Calculated properties

## ZrSeS4 (P2/m, no. 10)
HSE06+D3(BJ) results
computed direct band gap: 1.606 eV

## XeF4 (xenon tetrafluoride) (I4/m, no. 87)
DD-r²SCANH results
computed direct band gap: 7.981 eV

## rutile tin dioxide, -3% equibiaxial strain in (100)
AM05 results
computed direct band gap: 1.374 eV
experiment: unstrained SnO2 (P42/mnm): band gap 3.54 eV

## bromoform (CHBr3) (P6_3, no. 173), external pressure of 8 GPa
r²SCAN results
computed direct band gap: 3.536 eV

## O1-NiO2 (P-3m1), +1.6% uniaxial strain along [1-100], other dimensions held
HSE06+D3 results
computed direct band gap: 2.739 eV
ΔE vs. the undeformed cell: 3.125 meV/atom
uniaxial stress σ (positive in tension): 6.203 GPa

## TaAg3SSe3 (R3m, no. 160), -2% equibiaxial strain in (11-20)
MGGAC results
computed direct band gap: 2.485 eV

## Ga6InP3As4 (R3m, no. 160), +2% equibiaxial strain in (0001)
HSE06 results
computed direct band gap: 1.287 eV

## Hg7MgTe8 (I-42m, no. 121)
r²SCAN0 results
computed direct band gap: 0.896 eV

## C4H5BrClN3 (P-1, no. 2)
HISS results
computed direct band gap: 3.944 eV

## C19Cr2Fe3O19Sb2 (P-1, no. 2), -1% [010] uniaxial strain
HSE06 results
computed direct band gap: 2.813 eV

## NaSrHgBi (F-43m), -4.5% biaxial strain in the (001) plane, other dimensions held
PBEsol+D3(BJ) results
computed direct band gap: 0.235 eV

## CsGeSbBr6 (P312)
r²SCAN results
computed direct band gap: 3.051 eV

## Ni2Ca2O5 (P4/mmm, no. 123), +3.6% equibiaxial strain in (110)
HSE06 results
remark: doubtful
computed direct band gap: 0.736 eV

## chalcopyrite copper aluminum diselenide
GGA-PBEsol results
computed direct band gap: 0.922 eV
experiment: band gap 2.7 eV (chalcopyrite, direct)

## SbS2 (C2/m, no. 12)
HSE06+D3 results
computed direct band gap: 2.053 eV
directional harmonic mean hole mass ⟨1/m_h*⟩⁻¹: 0.491 m₀

## RuAsTe (P2_1, no. 4)
HSE06 results
computed direct band gap: 1.628 eV
directional harmonic mean hole mass ⟨1/m_h*⟩⁻¹: 0.774 m₀

## Sc3Ga2N5 (C2/m, no. 12), +1% equibiaxial strain in (010)
HSE06 results
computed direct band gap: 2.707 eV

## Na2CO3 (sodium carbonate) (P6_3/mmc, no. 194)
evGW@r²SCAN results
computed direct band gap: 7.252 eV

## Pb3MgS4 (R-3m, no. 166)
HSE06 results
computed direct band gap: 1.202 eV

## Au2CsBr3 (Cmcm, no. 63)
rSCAN results
computed direct band gap: 1.819 eV

## Cu4Cd2SiGeS8 (Amm2), on the lattice of Cu4Zn2SiGeS8
GGA-PBEsol results
computed direct band gap: 0.889 eV

## C16H4Cl4N4 (P-1, no. 2)
r²SCAN+D3(BJ)-ATM results
computed direct band gap: 1.747 eV

## Al5InP2As4 (P3m1, no. 156), -1.5% equibiaxial strain in (0001)
DD-PBE0 results
computed direct band gap: 1.779 eV
median optical transition energy: 5.021 eV

## Ag2MgGeS4 (I-42m)
TASK results
computed direct band gap: 2.393 eV